Simulation summary

Crystal & Functional & Remark & Result \\
\hline
Y on Mo's site in free-standing monolayer 2H-MoS2 & r2SCAN+rVV10 & a further charge may be stable & most stable charge with Fermi level in mid gap -1 e \\
O on Cl's site in free-standing monolayer BiOCl & dielectric-dependent range-separated hybrid r2SCAN & a charge is only barely stable & most stable charge with Fermi level in mid gap -1 e; highest stable charge 2 e; lowest stable charge -1 e \\
Ru_Pt in free-standing monolayer 1T-PtSe₂ & r2SCAN+rVV10 & - & most stable charge with Fermi level in mid gap 0.00 e \\
Si_Sn in free-standing monolayer 1T-SnSe₂ & r2SCAN+rVV10 & a further charge may be stable & most stable charge with Fermi level in mid gap 0.00 e \\
silicon atom replacing tungsten in a free-standing 2H-WS₂ monolayer & r2SCAN+rVV10 & - & most stable charge with Fermi level in mid gap 0.00 e \\
isolated chlorine adatom on an unsupported 2H-WSe₂ monolayer & rev-vdW-DF2 & - & most stable charge with Fermi level in mid gap -1 e \\
adatom of Ti on the Se face of free-standing Janus 2H-MoSSe monolayer & HSE & - & most stable charge with Fermi level in mid gap 1 e; highest stable charge 2 e; lowest stable charge 0.00 e \\
single Li atom adsorbed on a suspended h-BN monolayer & dielectric-dependent range-separated hybrid r2SCAN & a further charge may be stable & most stable charge with Fermi level in mid gap 1 e; highest stable charge 1 e; lowest stable charge 0.00 e \\
single P atom adsorbed on suspended single-layer black phosphorus & rev-vdW-DF2 & - & most stable charge with Fermi level in mid gap 0.00 e \\
oxygen ad-atom on a free-standing TiS₃ sheet one layer thick & dielectric-dependent range-separated hybrid r2SCAN & a further charge may be stable & most stable charge with Fermi level in mid gap 0.00 e; highest stable charge 1 e; lowest stable charge 0.00 e \\
a vacancy of S beside a vacancy of S in free-standing monolayer PdS2 (pentagonal) & HSE & - & most stable charge with Fermi level in mid gap 0.00 e; highest stable charge 1 e; lowest stable charge -1 e \\
single Au adatom on a freestanding 1T-HfS₂ monolayer & r2SCAN+rVV10 & - & most stable charge with Fermi level in mid gap 1 e \\